Calculated properties

rhombohedral Rb3NaCe3S8 (R-3m) by r2SCAN+rVV10 → E_f -1.81 eV/atom
hexagonal Pr3TiSb5 (P63/mcm) by r2SCAN+rVV10 → electronic density of states N(EF) with SO coupling 0.35 per eV per atom
triclinic KGaTe3 (P1) by r2SCAN+rVV10 → me* at 22° from [10−1] 1.0 m₀, electron effective mass at 14° from the normal to the ac plane 2.2 m₀, effective mass mn* for electrons 18° away from the a axis 4.9 m₀
SrRhCuSb2 (P4/nmm) by r²SCAN → principal EFG component Vzz at the Cu site -1.24 ×10²¹ V/m², electric field gradient asymmetry η at the copper nucleus 0.00, magnitude of e²qQ/h at the Cu site 6.59 MHz, highest NQR transition frequency for Cu 3.30 MHz
monoclinic C10H12Cu2N10O2 (P21/c) by r2SCAN+rVV10 → net magnetization 0.00 μB per atom
CsBiCuCl5 (C2/c) by r2SCAN+rVV10 → principal EFG component Vzz at the Cs site 8.45 ×10²¹ V/m², electric field gradient asymmetry η at the cesium nucleus 0.06, magnitude of e²qQ/h at the Cs site 0.701 MHz, highest NQR transition frequency for Cs 0.150 MHz, principal EFG component Vzz at the Bi site 17.3 ×10²¹ V/m², electric field gradient asymmetry η at the bismuth nucleus 0.24
Sc2MgCBi (P4/mmm) by r²SCAN → volume per atom 18.6 Å³/atom
tetragonal Sn4TeSe4 (I4/m) by r2SCAN+rVV10 → absorptive part of the interband relative permittivity at 3 eV 15, absorptive part of the interband relative permittivity at 5 eV 5.6
orthorhombic Mg3TiAu4 (Pmmm) by r²SCAN → volume scaling exponent of the magnetic moment 0.58, bulk modulus of elasticity 102 GPa
MnRhPdIn (I-4m2) by r²SCAN → computed energy gap 0.00 eV
C3H16N2O8P2 (C2/c) by r2SCAN+rVV10 → O 2p orbital occupancy per atom 5.0, DOS-weighted average of E − E_VBM over occupied O 2p states -2.60 eV, N 2p orbital occupancy per atom 4.0, DOS-weighted average of E − E_VBM over occupied N 2p states -6.34 eV
rhombohedral Li3Sc3TcO8 (R-3m) by r²SCAN → distance to the convex hull 76 meV atom⁻¹, cohesive energy per atom 5.94 eV/atom, density ρ 3.92 g/cc
hexagonal RbMnH3 (P63/mmc) by r²SCAN → electron band mass 1.10 m₀
tetragonal FeRh4ZnGa2 (P4/mmm) by r²SCAN → CIE L* 79, a* coordinate in CIELAB color space 0.00, b* value 1, chroma C* 1
tetragonal BaAg2Al2 (P4/nmm) by r²SCAN → Ag–Al nearest-neighbor distance 2.65 Å, Ba–Ag nearest-neighbor distance 3.55 Å
tetragonal TiPd2Bi (P4/mmm) by r²SCAN → volume per atom 18.4 Å³/atom